HSE06+D3(BJ) gives a Se vacancy with added 2 H near the interface of amorphous HfO2 on monolayer WSe2 (1.6 Å into the monolayer WSe2 from interface 1) (remark: one site in one model) a total spin magnetisation in charge state -4 of 0.00 Bohr magnetons.
HSE06 predicts that substitutional Sb at a Si dangling-bond site back-bonded to three N atoms near the SiO2/Si3N4 interface (6.8 Å into the amorphous Si3N4 from interface 1) (remark: one site in one model) has a total spin magnetisation in charge state 0 of 0.00 Bohr magnetons, a shortest bond length of the Sb atom, to N, charge state 0 of 2.059 Å and an IAO charge of the Sb atom, charge state 0 of 1.24 e.
HSE06 predicts that free-standing 2H-MoS2 monolayer with Pb at the S site (remark: such sites, shapes and spins missed their lab check) has a net spin magnetic moment (q = 0) of 2 Bohr magnetons, a nearest-neighbour Pb–Mo distance in charge state 0 of 3.07 Å, a Pb Bader charge, charge state 0 of 0.65 e, a net spin magnetic moment (q = -1) of 1 Bohr magnetons, a nearest-neighbour Pb–Mo distance in charge state -1 of 2.99 Å and a Pb Bader charge, charge state -1 of 0.49 e.
HSE06 predicts that Co on Te's site in free-standing monolayer 2H-MoTe2 (remark: such sites, shapes and spins missed their lab check) has a net spin magnetic moment (q = +1) of 2 Bohr magnetons, a nearest-neighbour Co–Mo distance in charge state +1 of 2.63 Å, a Co Bader charge, charge state +1 of 0.16 e, a nearest-neighbour Co–Mo distance in charge state 0 of 2.55 Å, a Co Bader charge, charge state 0 of 0.17 e and a net spin magnetic moment (q = -1) of 4 Bohr magnetons.